{"compound": "amorphous SiO2 with 4.1 OH per nm²", "system": "MoCl5 adsorbed on a full inhibitor layer of butanoic acid (bound by nPrCOOH + OH* → C4H7O2* + H2O; 3.4 per nm²), less one molecule per cell,, 1.45 nm² cell", "method": "transition-state theory on optB88-vdW//r2SCAN+rVV10", "remark": "not checked against measurements; one patch of a glass that a learned potential made; the slab has a lower form; with estimated vibrations", "Arrhenius activation energy E_a,des for desorption of the intact molecule, T = 400 °C [eV]": 1.27, "log10(k_des/s⁻¹) for molecular desorption at 250 °C": 5.5, "log10(k_des/s⁻¹) for molecular desorption at 400 °C": 8.3, "log10(k_des/s⁻¹) for molecular desorption at 550 °C": 10.0}
{"compound": "TiN (100), bare", "system": "MoCl5 adsorbed on a full inhibitor layer of trimethoxy(phenyl)silane (bound by SiPh(OMe)3 → SiC8H11O2* + CH3O*; 1.1 per nm²), less one molecule per cell,, in-plane cell area 1.78 nm²", "method": "transition-state theory on r2SCAN+rVV10", "remark": "not checked against measurements; with estimated vibrations", "Arrhenius activation energy E_a,des for desorption of the intact molecule, T = 400 °C [eV]": 7.05, "base-10 logarithm of the Arrhenius A factor for non-dissociative desorption in s⁻¹ at 400 °C": 19.3, "log10(k_des/s⁻¹) for molecular desorption at 250 °C": -48.7, "log10(k_des/s⁻¹) for molecular desorption at 400 °C": -33.5, "log10(k_des/s⁻¹) for molecular desorption at 550 °C": -23.9}
{"compound": "OH-terminated amorphous Al2O3 (7.2 OH nm⁻²)", "system": "H2O adsorbed on a full inhibitor layer of aniline (bound by aniline + OH* → C6H6N* + H2O; 4.5 per nm²), in-plane cell area 1.11 nm²", "method": "transition-state theory on HSE06-D3(BJ)//r2SCAN+rVV10", "remark": "r2SCAN+rVV10 missed its lab check on layers' densities and losses; one patch of a glass that a learned potential made; the slab has a lower form", "Arrhenius activation energy E_a,des for desorption of the intact molecule, T = 250 °C [eV]": 0.76, "log10(k_des/s⁻¹) for molecular desorption at 150 °C": 7.9, "log10(k_des/s⁻¹) for molecular desorption at 250 °C": 9.6, "log10(k_des/s⁻¹) for molecular desorption at 350 °C": 10.8, "log10(k_des/s⁻¹) for molecular desorption at 450 °C": 11.6}
{"compound": "clean W(110)", "system": "bis(ethylcyclopentadienyl)ruthenium adsorbed on a full inhibitor layer of aniline (bound by aniline → C6H6N* + ½ H2; 2.0 per nm²), in-plane cell area 1.48 nm²", "method": "transition-state theory on optB88-vdW//r2SCAN+rVV10", "remark": "not checked against measurements; with estimated vibrations", "Arrhenius activation energy E_a,des for desorption of the intact molecule, T = 250 °C [eV]": 1.10, "log10(k_des/s⁻¹) for molecular desorption at 150 °C": 5.2, "log10(k_des/s⁻¹) for molecular desorption at 250 °C": 7.7, "log10(k_des/s⁻¹) for molecular desorption at 350 °C": 9.4}
{"compound": "clean Mo(110)", "system": "MoOCl4 adsorbed on a full inhibitor layer of acetylacetone (enol) (bound by Hacac → C5H7O2* + ½ H2; 3.3 per nm²), in-plane cell area 1.54 nm²", "method": "transition-state theory on rev-vdW-DF2//r2SCAN+rVV10", "remark": "not checked against measurements; each molecule is taken to wait as the bound ion; the adsorbed precursor is ionized, so this holds only at about one per cell; with estimated vibrations", "Arrhenius activation energy E_a,des for desorption of the intact molecule, T = 400 °C [eV]": 1.55, "log10(k_des/s⁻¹) for molecular desorption at 250 °C": 1.7, "log10(k_des/s⁻¹) for molecular desorption at 400 °C": 5.0, "log10(k_des/s⁻¹) for molecular desorption at 550 °C": 7.1}
{"compound": "amorphous TiO2 with 4.1 OH per nm²", "system": "tricarbonyl(trimethylenemethane)ruthenium adsorbed on a full inhibitor layer of acetylacetone (enol) (bound by Hacac + OH* → C5H7O2* + H2O; 2.0 per nm²), less one molecule per cell,, 1.46 nm² cell", "method": "transition-state theory on r2SCAN+rVV10", "remark": "not checked against measurements; one patch of a glass that a learned potential made; with estimated vibrations", "Arrhenius activation energy E_a,des for desorption of the intact molecule, T = 250 °C [eV]": 0.67, "base-10 logarithm of the Arrhenius A factor for non-dissociative desorption in s⁻¹ at 250 °C": 17.6, "log10(k_des/s⁻¹) for molecular desorption at 150 °C": 9.5, "log10(k_des/s⁻¹) for molecular desorption at 250 °C": 11.1, "log10(k_des/s⁻¹) for molecular desorption at 350 °C": 12.1}
{"compound": "OH-terminated amorphous HfO2 (6.7 OH nm⁻²)", "system": "tetrakis(dimethylamido)hafnium adsorbed on a full inhibitor layer of methoxytrimethylsilane (bound by SiMe3(OMe) + H* → SiC3H9* + CH4O; 2.5 per nm²), less one molecule per cell,, in-plane cell area 1.19 nm²", "method": "transition-state theory on r2SCAN+rVV10", "remark": "not checked against measurements; one patch of a glass that a learned potential made; with estimated vibrations", "Arrhenius activation energy E_a,des for desorption of the intact molecule, T = 250 °C [eV]": 0.89, "base-10 logarithm of the Arrhenius A factor for non-dissociative desorption in s⁻¹ at 250 °C": 19.1, "log10(k_des/s⁻¹) for molecular desorption at 150 °C": 8.4, "log10(k_des/s⁻¹) for molecular desorption at 250 °C": 10.5, "log10(k_des/s⁻¹) for molecular desorption at 350 °C": 11.9}
{"compound": "clean Ru(0001)", "system": "bis(ethylcyclopentadienyl)ruthenium adsorbed on a full inhibitor layer of butylphosphonic acid (bound by BuPO3H2 → PC4H10O3* + ½ H2; 5.7 per nm²), in-plane cell area 1.57 nm²", "method": "transition-state theory on optB88-vdW//r2SCAN+rVV10", "remark": "not checked against measurements; the reference layer relaxed to a lower form; with estimated vibrations", "Arrhenius activation energy E_a,des for desorption of the intact molecule, T = 250 °C [eV]": 0.89, "log10(k_des/s⁻¹) for molecular desorption at 150 °C": 7.6, "log10(k_des/s⁻¹) for molecular desorption at 250 °C": 9.7, "log10(k_des/s⁻¹) for molecular desorption at 350 °C": 11.0}
{"compound": "clean Cu(111)", "system": "(cyclopentadienyl)tris(dimethylamido)hafnium adsorbed on a full inhibitor layer of hexafluoroacetylacetone (enol) (bound by Hhfac → C5HO2F6* + ½ H2; 2.7 per nm²), less one molecule per cell,, in-plane cell area 1.48 nm²", "method": "transition-state theory on r2SCAN+rVV10", "remark": "not checked against measurements; the inhibitors move aside, over an unknown barrier; with estimated vibrations", "Arrhenius activation energy E_a,des for desorption of the intact molecule, T = 250 °C [eV]": 1.13, "base-10 logarithm of the Arrhenius A factor for non-dissociative desorption in s⁻¹ at 250 °C": 19.1, "log10(k_des/s⁻¹) for molecular desorption at 150 °C": 5.6, "log10(k_des/s⁻¹) for molecular desorption at 250 °C": 8.2, "log10(k_des/s⁻¹) for molecular desorption at 350 °C": 10.0}
{"compound": "hydroxylated (-111) surface of monoclinic ZrO2, with 4.5 bridging OH groups per nm²", "system": "HfCl4 adsorbed on a full inhibitor layer of bis(dimethylamino)dimethylsilane (bound by SiMe2(NMe2)2 + H* → SiC4H12N* + C2H7N; 2.3 per nm²), less one molecule per cell,, in-plane cell area 1.33 nm²", "method": "transition-state theory on HSE06-D3(BJ)//r2SCAN+rVV10", "remark": "not checked against measurements; with estimated vibrations", "Arrhenius activation energy E_a,des for desorption of the intact molecule, T = 250 °C [eV]": 3.49, "log10(k_des/s⁻¹) for molecular desorption at 150 °C": -24.3, "log10(k_des/s⁻¹) for molecular desorption at 250 °C": -16.4, "log10(k_des/s⁻¹) for molecular desorption at 350 °C": -11.0}
{"compound": "amorphous Si3N4, surface groups: 4.3 NH2/nm² + 4.3 NH/nm²", "system": "benzenethiol adsorbed, in-plane cell area 1.16 nm²", "method": "transition-state theory on optB88-vdW//r2SCAN+rVV10", "remark": "not checked against measurements; one patch of a glass that a learned potential made; the slab has a lower form", "Arrhenius activation energy E_a,des for desorption of the intact molecule, T = 250 °C [eV]": 0.80, "log10(k_des/s⁻¹) for molecular desorption at 150 °C": 7.7, "log10(k_des/s⁻¹) for molecular desorption at 250 °C": 9.5, "log10(k_des/s⁻¹) for molecular desorption at 350 °C": 10.7, "log10(k_des/s⁻¹) for molecular desorption at 450 °C": 11.6}
{"compound": "amorphous MoO3 with 4.1 OH per nm² (a model of molybdenum's native oxide)", "system": "bis(2,4-dimethylpentadienyl)ruthenium adsorbed, 1.46 nm² cell", "method": "transition-state theory on rev-vdW-DF2//r2SCAN+rVV10", "remark": "not checked against measurements; a structure isn't fully relaxed; includes a surface proton's move; its electronic state is in doubt; one patch of a glass that a learned potential made; with estimated vibrations", "Arrhenius activation energy E_a,des for desorption of the intact molecule, T = 250 °C [eV]": 1.23, "log10(k_des/s⁻¹) for molecular desorption at 150 °C": 7.1, "log10(k_des/s⁻¹) for molecular desorption at 250 °C": 9.9, "log10(k_des/s⁻¹) for molecular desorption at 350 °C": 11.8, "log10(k_des/s⁻¹) for molecular desorption at 450 °C": 13.1}
{"compound": "OH-terminated amorphous Ta2O5 (4.7 OH nm⁻²)", "system": "HfCl4 adsorbed on a full inhibitor layer of ethanol (bound by EtOH + OH* → C2H5O* + H2O; 4.7 per nm²), less one molecule per cell,, in-plane cell area 1.27 nm²", "method": "transition-state theory on r2SCAN+rVV10", "remark": "not checked against measurements; one patch of a glass that a learned potential made; the slab has a lower form; with estimated vibrations", "Arrhenius activation energy E_a,des for desorption of the intact molecule, T = 250 °C [eV]": 1.37, "base-10 logarithm of the Arrhenius A factor for non-dissociative desorption in s⁻¹ at 250 °C": 17.5, "log10(k_des/s⁻¹) for molecular desorption at 150 °C": 1.1, "log10(k_des/s⁻¹) for molecular desorption at 250 °C": 4.3, "log10(k_des/s⁻¹) for molecular desorption at 350 °C": 6.4}